Computed values

Formula & Space group & Case & Theory & Remark & Formation energy with Fermi level in mid gap [eV] \\
\hline
C$_{10}$H$_{12}$La$_2$O$_{16}$ & No. 14 & hydrogen-site vacancy, defect on 4e at 0.3, 0.72, 0.01, at the chemical potentials of the phases the host would decompose to & r2SCAN+rVV10 with HSE06 band edges & - & 1.14 \\
okayamalite (Ca$_2$SiB$_2$O$_7$) & - & phosphorus substitutional on silicon, under the most favorable growth conditions for the defect & r2SCAN with HSE06 band edges & - & 1.10 \\
Au$_2$O(SeO$_3$)$_2$ & No. 32 & nickel substitutional on gold, chemical potential limit: equilibrium with host decomposition phases & r2SCAN+rVV10 with HSE06 band edges & - & 1.46 \\
BaBi$_2$B$_4$O$_{10}$ & No. 14 & beryllium substitutional on boron, Wyckoff site 4e at 0.2, 0.13, 0.66, growth conditions giving the lowest defect formation energy & r2SCAN with HSE06 band edges & further charges may be stable & 0.08 \\